According to r²SCAN+rVV10 with HSE06 band edges, F-43m AlP(110) on Fm-3m BaTe(100) has a VBM of AlP relative to BaTe of -0.404 eV and a CBM of AlP relative to BaTe of -0.182 eV.
At the r²SCAN+rVV10 level, trigonal CaCd2Sb2(0001) with a cubic NaCl(100) overlayer shows an ideal work of separation (W_sep) of 0.385 J/m², a minimum distance across the interface d_min of 2.82 Å and an interface dipole of -0.872 eV.